Calculated properties

With rev-vdW-DF2, we obtain for the band of the O-H stretch of OH bonded to Si (5 modes per cell) at the reacting site before the step O-H* + SiMe3(NMe2) → O-SiMe3* + HNMe2 on Si(111)–OH at 100% coverage of the Si atop sites (A_cell = 1.2 nm²) (remark: not checked against measurements; an idealized termination) an IR intensity per cell with the field normal to the surface of 68 km/mol.
Calculations on the band of the O-H stretch of weakly hydrogen-bonded OH bonded to Mo and Si (one mode per cell) at the reacting site after the step O-MoOCl3* + H → O-MoOCl2* + HCl (earlier: MoOCl4 binds at O-H and loses Cl as HCl) on α-cristobalite SiO₂(101) with a single-silanol density of 4.9 nm⁻² (A_cell = 1.6 nm²) with r2SCAN+rVV10 (remark: such values missed their lab check in r2SCAN+rVV10; the product may have lower forms; rough for a hydrogen-bonded group) yield a 0→1 transition wavenumber (Morse oscillator estimate) of 3390 cm-1.
With harmonic transition-state theory on r2SCAN+rVV10//rev-vdW-DF2, we obtain for the CH₂CHCHCH + O → CH₂CHCCH + OH reaction with all species adsorbed on Ir(100) (remark: the same calculation in rev-vdW-DF2 missed its lab check on barriers) a log10 k_fwd (s⁻¹ per site, unit coverages) at 200 °C of 0.2, a log10 k_fwd (s⁻¹ per site, unit coverages) at 300 °C of 2.5, a log10 k_fwd (s⁻¹ per site, unit coverages) at 400 °C of 4.1 and a log10 of the reverse rate constant in s⁻¹ at 300 °C, per site at unit coverages of -1.7.
Calculations on the point defect Ir_Si in beta-silicon nitride (charge -2, spin 1/2, about C1 symmetry, nucleus: N with 2 Si at 1.64 Å and 1 Ir at 2.14 Å, 2.14 Å from the atom with the most spin) with HSE06 (remark: the ground state is unsure) yield a ¹⁴N A-tensor eigenvalue of smallest magnitude of 27.2 MHz, an intermediate-magnitude principal value of the ¹⁴N hyperfine tensor of 27.5 MHz, a largest-magnitude principal value of the ¹⁴N hyperfine tensor of 42.7 MHz and a core contribution to A_iso(¹⁴N) of -4.46 MHz.
Calculations on the reaction Al(CH3CH(CH2)CH3)3Br* + ZrBr3* → Al(CH3CH(CH2)CH3)2Br* + Zr(CH3CH(CH2)CH3)Br3* on Al-terminated D023-ZrAl3(110) with RPBE//rev-vdW-DF2 (remark: this method puts whole depositions too far uphill) yield a surface reaction energy ΔE, each adsorbate in its own cell of -0.35 eV.
Calculations on the point defect Ce_Ta in LiNbO3-type lithium tantalate with HSE06 yield a distance between Ce and its nearest neighbor O in the -2 charge state of 2.22 Å and a Ce dopant offset from the lattice site at q = -2 of 0.11 Å.
Calculations on an O atom (of a hydroxyl; neighbours Zn at 1.97 Å (which has 4 O), Zn at 2.07 Å (4 O), In at 2.27 Å (5 O); H at 0.969 Å; 0.97 Å from the defect) at interstitial H (charge +1; as a hydroxyl; nearest metals Zn at 2.4 Å, Zn at 2.5 Å, Zn at 2.7 Å, In at 2.8 Å and Zn at 3.0 Å) in amorphous ternary oxide containing indium and zinc in a mole ratio of 1 to 3 with r2SCAN ΔSCF (remark: a learned potential made the glass; without the cell's charged background, about 0.2 eV higher per unit of positive charge) yield an O 1s binding energy relative to the average for oxygen in the defect-free film of 2.58 eV.
Calculations on the reaction TiCpCl3* → TiCpCl2* + Cl* on Si-terminated C54-TiSi2(111) precovered with 17.6 Ti per nm² (lateral cell area: 1.36 nm²) with harmonic transition-state theory on r2SCAN+rVV10//rev-vdW-DF2 (remark: the same calculation in rev-vdW-DF2 missed its lab check on clean surfaces' barriers; may be too fast, as any rise to the separated fragments isn't counted) yield a log10 of the reactive uptake coefficient per gas-surface collision at T = 300 °C of 0.0.
With r2SCAN-D4/SMD//B3LYP-D4, we obtain for oxidation of the Ge-Ge bond of cluster-model germanium, GeH(GeH₃)₂-GeH₃, by H₂O₂ with added NH₃ in water (3 extra waters included explicitly, relative to the preassociated etchant at 1 M, single-step oxidation path) (remark: this method missed its lab check; ωB97M-V's barriers for Ge and SiGe are far above those from measured etch rates) an overall free-energy barrier ΔG‡ (25 °C, largest climb from the reactants or any earlier minimum) of 102.4 kJ mol⁻¹ and a lg(k/s⁻¹) per bond from Eyring theory at 25 °C and c(preassociated etchant) = 1 mol/L of -5.1.
With HSE06, we obtain for Se on Sb's site in AlSb (space group F-43m) (with the pure elements as reservoirs) (remark: not checked against measurements) a midgap formation energy of -0.31 eV, a stable charge state q at midgap EF of 1 e, a charge-state +1 formation energy (EF at the VB maximum) of -1.19 eV and a charge-state 0 formation energy (EF at the VB maximum) of 0.37 eV.
Calculations on an O atom (bonded to 3 Ga; 3.12 Å from the defect) at interstitial H (charge +1; as a hydroxyl; nearest metals Ga at 2.4 Å, In at 2.6 Å, In at 2.6 Å, In at 2.7 Å and In at 2.9 Å) in amorphous ternary oxide containing indium and gallium in a mole ratio of 1 to 1 with r²SCAN (remark: not checked against measurements; a learned potential made the glass; without the cell's charged background, about 0.2 eV higher per unit of positive charge; with the core hole its sign may differ) yield an O 1s XPS binding energy shift (initial-state approximation) referenced to the mean of all O sites in the defect-free film of 0.23 eV and an initial-state O 1s core-level binding energy shift relative to the same atom in the defect-free structure of 0.11 eV.
Calculations on GaP (space group P63mc) (wurtzite structure, in tension along [0001], other stresses relaxed) with RPBE (remark: not checked against measurements) yield an engineering tensile strain at peak stress of 13.8 %.
With r²SCAN, we obtain for an In_Hf-Hᵢ pair in monoclinic hafnium dioxide (ground-state structure at each charge state q) (remark: not checked against measurements) a defect relaxation volume for q = 0 of 4.1 Å^3, a formation energy sensitivity to equibiaxial tensile strain in the (001) plane for the defect with charge 0, ∂E_form/∂ε of -84 meV/% and a strain coefficient of the formation energy for uniaxial stress along [100], tension positive, charge state q = 0 of -34 meV/%.
Calculations on intact adsorbed RuO4 on pristine GaAs (110) facet (surface concentration Γ = 0.74 nm⁻²) with r2SCAN on r2SCAN+rVV10 geometries (remark: partly dissociated, with a bond stretched by over 18%; a bond of the surface opens) yield a change in vacuum level on adsorption (after minus before) of 0.26 eV.
Calculations on the reaction Si-O + HCl → Si-Cl + H-O of one molecule with one Si-O bond in amorphous Si₄O₅N₂ network (attack at Si bearing 3 O and 1 N, leaving O 2-fold coordinated by Si with a 94° bond angle, one 1.64 Å bond chosen for low TS and product energies) with rev-vdW-DF2 on r2SCAN+rVV10 geometries (remark: not checked against measurements; a learned potential made the glass) yield a pre-reaction complex (PRC) formation energy from the free gas molecule and the empty glass host of -0.45 eV.
Calculations on Mn at the symmetric Σ7 [1̄11] tilt grain boundary on the (321) plane in bcc Mo (A = 0.93 nm² per solute) with r²SCAN (remark: not checked against measurements) yield a ΔE_seg,FS from substitutional bulk Mo, minimum-energy site on either fracture surface, negative if bound of -0.88 eV.
With PBEsol on rescaled r2SCAN geometries, we obtain for one P atom captured by the Ta monovacancy in TaN (tantalum mononitride) (space group P6̄m2, hexagonal) (P coordination: 2 N, incl. E_f(V_Ta) vs. elemental Ta, P source: P2 gas) (remark: not checked against measurements) a solution energy E_sol excluding zero-point energy of 3.64 eV and a ZPE-corrected solution energy (ZPE from r2SCAN) of 3.66 eV.
With binary-encounter-Bethe (BEB) theory on G0W0 levels//ωB97X-D3(BJ), we obtain for gaseous Hf(OMe)4(NMe3) (name: tetramethoxo(trimethylamine)hafnium) (remark: not checked against measurements) a total electron-impact ionization cross section Q_ion(70 eV) of 36.5 Å², a total electron-impact ionization cross section Q_ion(100 eV) of 36.0 Å², a total electron-impact ionization cross section Q_ion(200 eV) of 29.2 Å², a total electron-impact ionization cross section Q_ion(500 eV) of 17.4 Å² and a total electron-impact ionization cross section Q_ion(1000 eV) of 10.6 Å².
Calculations on the reaction C2H4* → 2 CH2* on Al/Cu-terminated θ-CuAl2(101) with harmonic transition-state theory on rev-vdW-DF2 (remark: this method missed its lab check on barriers; the saddle has no imaginary mode on a rigid slab) yield a log10 of the forward rate coefficient in s⁻¹ at 200 °C of 4.0, a log10 of the forward rate coefficient in s⁻¹ at 300 °C of 5.6, a log10 of the forward rate coefficient in s⁻¹ at 400 °C of 6.7, a log10 of the reverse rate constant in s⁻¹ at 300 °C, per site at unit coverages of 7.8 and a log10 of the reactive uptake coefficient per gas-surface collision at T = 300 °C of -6.6.
With DD-PBE0 on HSE06 geometries, we obtain for a Li_Ga-Liᵢ pair in GaN (gallium(III) nitride) (charge 0, spin 1/2, about Cs symmetry, nucleus: Ga with 4 N at 1.91 to 1.97 Å and 1 Li at 2.62 Å, 1.97 Å from the atom with the most spin, mean of 2 alike) (remark: the isotropic part lacks core polarization) an isotropic hf interaction constant a of ⁶⁹Ga of -88.4 MHz and an axial hyperfine coupling constant b of ⁶⁹Ga (with A∥ = a + 2b) of 2.06 MHz.
With r²SCAN, we obtain for a Ga atom (bonded to 4 O; 3.52 Å from the defect) at interstitial H (charge -1; as H on metal; nearest metals Ga at 1.7 Å, In at 1.8 Å, Zn at 3.0 Å, In at 3.0 Å and Zn at 3.1 Å) in amorphous In-Ga-Zn oxide (In:Ga:Zn = 2:1:2) (remark: such values missed their lab check; a learned potential made the glass; usually not the lowest form at this charge; includes a lasting rearrangement of the glass) a NQCC C_Q for Ga-71 of -13.2 MHz and an EFG asymmetry parameter η of 0.54.
With LAK on r2SCAN geometries, we obtain for AlAs (F-43m) with O on 6.25% of the As sites (1.4×10²¹ cm⁻³) (periodic array of neutral dopants, at the undoped r2SCAN lattice, site symmetry 3m, no spin-orbit coupling) (remark: not checked against measurements; other states lie between the host-like edges) a calculated doped-supercell band gap (filled to empty bands, sampled k-points) of 0.467 eV.
Calculations on the decomposition of HCN* to CH* + N* over silicon-terminated NbSi₂(101̄2) with preadsorbed chlorine (3.9 atoms/nm²) (lateral cell area: 1.53 nm²) with rev-vdW-DF2 (remark: this method missed its lab check on clean surfaces' barriers; the barrier may be far too high, as the path may not begin at the reactant's lowest pose; any barrier to entering the layer is left out) yield an ETS − E(gas-phase reactant) of -0.95 eV.
With LAK on r2SCAN geometries, we obtain for an O atom (bonded to 4 Zn at 1.91 to 2.04 Å) in amorphous ternary oxide containing gallium and zinc in a mole ratio of 1 to 5 (non-defective cell, melt-quench realization 4) (remark: such values missed their lab check; a learned potential made the glass) a ¹⁷O quadrupole coupling constant (C_Q) of -2.69 MHz.
With LC-ωPBE-D3(BJ)/SMD//B3LYP-D4, we obtain for Si-Si scission by HF₂⁻(aq) (Si model cluster: Si(OH)₃-SiH(SiH₃)₂) (3 additional explicit water molecules, 1 M etchant, associative mechanism) (remark: this method missed its lab check) a relative Gibbs energy of the post-reaction complex (25 °C, separated reactants as zero) of -83.1 kJ mol⁻¹.
Calculations on a N_Ge-N_Ge pair in Ge (germanium) (at the measured lattice, charge 0, D3d symmetry, local vibrational mode: the highest of 3, shared by the defect's N and N, 2-fold degenerate) with PBEsol (remark: the cell may be too small) yield an ω_harm (64-site cell, 1 k-point) of 572 cm-1.
Calculations on a Cl atom (bonded to Al of the surface; accepting an H bond from O) of reacted HCl (split into Cl (on Al) and H (on O)) on bare (11̄02) surface of α-Al₂O₃ (surface concentration Γ = 0.82 nm⁻²) with r2SCAN ΔSCF on r2SCAN+rVV10 geometries (remark: not checked against measurements; other products may be lower) yield a ΔBE(Cl 2p3/2) vs. Cl bonded to H in HCl(g) of -3.78 eV, a ΔBE_initial(Cl 2p3/2) vs. Cl bonded to H in HCl(g) of -1.73 eV and an electronic relaxation part of the chlorine 2p3/2 XPS shift, referenced to Cl attached to H in HCl vapour of -2.05 eV.
Calculations on an Al_Zr-La_Zr pair in m-zirconium oxide (charge -1, spin 1/2, about C1 symmetry, nucleus: Zr with 7 O at 2.08 to 2.22 Å, 3.1 Å from the atom with the most spin) with HSE06 (remark: this charge is never the stable one) yield a ⁹¹Zr quadrupole coupling constant CQ of -21.9 MHz, an EFG asymmetry parameter η of 0.74, a Voronoi atomic spin population ρ of -0.006 electrons, a s contribution to the site's PAW-sphere spin magnetisation of -0.001 electrons and a d contribution to the site's PAW-sphere spin magnetisation of -0.004 electrons.
With r²SCAN, we obtain for Ge substituting for Pt at an intrinsic stacking fault (ISF) on (111) in Pt (platinum) (space group Fm3̄m, cubic) (remark: this method missed its lab check) a change in fault energy per 1% of sites, estimated for a dilute random solid solution of -5.1 mJ/m².
With r²SCAN, we obtain for an O atom (bonded to 3 In and 1 Zn; 2.83 Å from the defect) at an O vacancy holding one H (charge -1; as H on metal; the missing O was bonded to 4 In; nearest metals In at 2.0 Å, In at 2.5 Å, In at 2.5 Å, Ga at 2.7 Å and In at 3.2 Å) in a-InGaZnO (In:Ga:Zn = 10:1:1) (remark: not checked against measurements; a learned potential made the glass; it may ionize in a larger cell; metals trap two of the electrons, and in HSE06 such forms are almost never as stable as charge +1; includes a lasting rearrangement of the glass; without the cell's charged background, about 0.2 eV higher per unit of positive charge; with the core hole its sign may differ) an O 1s XPS binding energy shift (initial-state approximation) referenced to the mean of all O sites in the defect-free film of 0.08 eV and an initial-state O 1s core-level binding energy shift relative to the same atom in the defect-free structure of -0.48 eV.
Calculations on an O atom (bonded to 3 Ga; 3.95 Å from the defect) at an O vacancy with one H 3.0 Å away (charge -1; as H on metal; the missing O was bonded to 3 Ga; the metals nearest to the vacant site are Ga at 1.0 Å, Ga at 1.8 Å, Ga at 2.5 Å, Ga at 3.0 Å and Ga at 3.2 Å) in amorphous Ga2O3 with r²SCAN (remark: not checked against measurements; a learned potential made the glass; metals trap two of the electrons; includes a lasting rearrangement of the glass; without the cell's charged background, about 0.2 eV higher per unit of positive charge; with the core hole its sign may differ) yield an O 1s XPS binding energy shift (initial-state approximation) referenced to the mean of all O sites in the defect-free film of 0.06 eV and an initial-state O 1s core-level binding energy shift relative to the same atom in the defect-free structure of 0.19 eV.
Calculations on one impact of a neutral 5 eV O atom on free monolayer of h-BN (incident along the normal, on a line that passes 0.71 Å from B at the top and 0.73 Å from N at the top, slab at 0 K, at the moment of the greatest force on the projectile) with r²SCAN (remark: not checked against measurements; one trajectory, not a mean) yield a potential energy with respect to the substrate at rest and the projectile at infinite separation of 1.89 eV.